Calculated properties

Crystal  Space group  System  Method  Remark  Result
GeMgS₂Se₂Zn  C2, monoclinic  -  WC  -  enthalpy of formation -0.7 eV atom⁻¹
Al₃As₄Ga₂P  Imm2, orthorhombic  at p = 2 GPa  r2SCAN meta-GGA  without LO-TO splitting  top zone-centre optical mode 436 1/cm
AsGa₄P₂Sb  P4̄2m, tetragonal  -  r2SCAN meta-GGA  -  electron band mass 0.09 m0
Ca3Zn  Pm-3m  -  PET-OMat-S (machine-learned potential)  -  lowest ω_opt(Γ) (< 0 if imaginary) 58.66 1/cm